Computed values

At the PET-OMAD-S (machine-learned potential) level, NaAlS2 [I-42d] (remark: without LO-TO splitting) shows a highest zone-center phonon frequency of 444 cm⁻¹.
At the DFT-r2SCAN level, CuNO<sub>3</sub> [R-3c, No. 167] shows a formation energy of -0.29 eV per atom.
At the DFT-PBEsol level, In<sub>3</sub>PdIr<sub>2</sub> [P4/mmm, No. 123] shows a volume of 16.7 Å³ per atom.
Experiment gives C (Fd-3m) a highest zone-centre phonon of 1332 cm⁻¹ (diamond, single crystal, Raman). At the DFT-PBEsol level, cubic diamond (C) (remark: without LO-TO splitting) shows a highest zone-center phonon frequency of 1306 cm⁻¹.